BaHg(100) surface in Pm-3m, Ba termination above Hg and, on the other side, Hg termination above Ba
functional: r2SCAN
mean specific surface energy: 0.62 J/m^2
mean direction-averaged surface stress (tensile positive): -0.1 N/m

Sr3Ta4O12 in Im-3, (100) surface, ending in 2 O over Ta4O4 and, on the other side, ending in Sr3O4 over 2 O
functional: r2SCAN
mean specific surface energy: 1.25 J/m^2
mean direction-averaged surface stress (tensile positive): 1.8 N/m

Cs2NaAl3F12(01-12) surface in R-3m, a half-occupied layer of F termination above Cs and, on the other side, a half-occupied layer of F termination above F
functional: r2SCAN
mean specific surface energy: 0.53 J/m^2
ESS − EV (filled surface states): 0.99 eV
depth of empty surface states below the conduction band minimum: 0.28 eV
mean direction-averaged surface stress (tensile positive): 0.6 N/m

La2PdGa10(101) surface in I4/mmm, Ga termination above Pd and, on the other side, La termination above Ga
functional: r2SCAN
mean specific surface energy: 0.92 J/m^2
mean direction-averaged surface stress (tensile positive): 1.4 N/m

magnesium manganite(110) surface in Cm, a half-occupied layer of Mn termination above Mn and 4 O and, on the other side, a half-occupied layer of Mn termination above Mg
functional: r2SCAN+U
mean specific surface energy: 1.54 J/m^2
ESS − EV (filled surface states): 0.25 eV
mean direction-averaged surface stress (tensile positive): -0.1 N/m

Ti4CO(101) surface in I41md, O termination above Ti and Ti2O and, on the other side, Ti termination above Ti2C, Ti and C
functional: r2SCAN
mean specific surface energy: 2.15 J/m^2
mean direction-averaged surface stress (tensile positive): 1.0 N/m

Sr2SnVO6(001) surface in P21/c, Sr2O2 termination above 2 O and, on the other side, 2 O termination above SnV
functional: r2SCAN+U
mean specific surface energy: 1.19 J/m^2
ESS − EV (filled surface states): 0.18 eV
depth of empty surface states below the conduction band minimum: 0.26 eV
mean direction-averaged surface stress (tensile positive): 1.4 N/m

Ti3VN4(110) surface in Pm-3m, Ti2N2 termination above TiVN2 and, on the other side, TiVN2 termination above Ti2N2
functional: r2SCAN
mean specific surface energy: 2.96 J/m^2
mean direction-averaged surface stress (tensile positive): 1.8 N/m

LaFe4Al8(101) surface in I4/mmm, Al termination above Fe2Al2 and, on the other side, Al termination above LaFe2Al2
functional: r2SCAN
mean specific surface energy: 1.66 J/m^2
mean direction-averaged surface stress (tensile positive): 0.8 N/m

LaScGe(103) surface in I4/mmm, Sc termination above Ge and, on the other side, Ge termination above La
functional: r2SCAN
mean specific surface energy: 1.23 J/m^2
mean direction-averaged surface stress (tensile positive): 0.7 N/m

MgZnTe2 in R3m, (01-18) surface, ending in MgZnTe2 over MgZnTe2
functional: r2SCAN+rVV10
mean specific surface energy: 0.43 J/m^2
mean direction-averaged surface stress (tensile positive): 0.3 N/m

Y3HfRh4(001) surface in P4/mmm, a half-occupied layer of Y termination above Rh
functional: r2SCAN
mean specific surface energy: 1.68 J/m^2
mean direction-averaged surface stress (tensile positive): 3.4 N/m